1. TeSeO6 [R-3]: r²SCAN+D3(BJ)-ATM static dielectric constant 16.7
2. CsKSb2SSe3 [P1], -2.25% biaxial strain in the (001) plane: DFT (PBEsol) static dielectric constant 16.1
3. Sr2BeN2 [No. 139]: r²SCAN+D4 static dielectric constant 15.6
4. Ba2MgO2I2 [No. 139]: DFT (PBEsol) static dielectric constant 9.9
5. CsK4CuO2Se [No. 123], under uniaxial strain of +1.5% in the [001] direction: r²SCAN+D3(BJ)-ATM static dielectric constant 8.1
6. Ag3NbS2TeSe [No. 8], +2% (001) biaxial strain: DFT (r2SCAN) static dielectric constant 5.7
7. Cs3Ag3Sb2 [No. 166]: DFT (PBEsol) static dielectric constant 13.7
8. chalcopyrite ZnSiAs2 [I-42d]: DFT (PBEsol) (remark: doubtful) static dielectric constant 14.5